formula  symmetry  theory  result
Mo1 Pd1 Zn2  #123  HSE06 hybrid DFT  lowest optical-branch frequency at the BZ center (negative for an imaginary mode) 97.93 cm^-1
germanium(II) oxide (GeO)  #225  MACE-MPA-0 (machine-learned potential)  average volume per atom 13.7 Å3/atom